First-principles data

Ag1 Ca2 Ge4 Mn3 (C222) by r2SCAN meta-GGA => calculated density 5.442 g/cm3, mean nearest-neighbour distance 2.679 Å, lattice constant a 5.987 Å, cell parameter along the b axis 10.95 Å, unit-cell edge length c 5.992 Å, mean nearest-neighbour (NN) distance of silver for a coordination number of 4 2.648 Å
As1 N1 Y2 (P4/mmm), pressure: 5 GPa by DFT-LDA => lowest ω_opt(Γ) (< 0 if imaginary) -147.2 1/cm
As1 Pt1 S1 (Pmn2_1) by SevenNet-l3i5 (machine-learned potential) (remark: without LO-TO splitting) => highest optical phonon frequency at Γ 269 1/cm
Lu1 Te2 Tl1 (R-3m) by PET-OMAD-S (machine-learned potential) => shear modulus (VRH average) 17.01 GPa, modulus of elasticity (Hill average) 43.67 GPa, elastic modulus C11 51.86 GPa, elastic modulus C12 17.93 GPa, elastic modulus C13 27.53 GPa, elastic modulus C33 55.38 GPa
Ge1 Li1 Rh1 Ti1 (F-43m) by r2SCAN meta-GGA (remark: doubtful: two programs disagree under PBEsol) => average κL at 300 K 20.01 W m-1 K-1, directionally averaged lattice thermal conductivity at 300 K without isotope scattering 21.32 W m-1 K-1
ordered GaAs0.8Sb0.2 (R3m), at the lattice parameters of In5As4Sb by SevenNet-0 (machine-learned potential) => lowest ω_opt(Γ) (< 0 if imaginary) 33.63 1/cm
F6 Mo1 Sr1 (R-3) by DFT (PBEsol) => calculated density 3.009 g/cm3, mean nearest-neighbour distance 2.008 Å, lattice constant a 6.146 Å, unit-cell edge length c 15.06 Å, mean Sr-site bond distance (CN = 6) 2.395 Å
fergusonite lanthanum niobate, -2% (010) biaxial strain by DFT (PBEsol) => strain energy per atom 9.426 meV/atom, mean in-plane stress σ∥ (positive = tensile) -5.660 GPa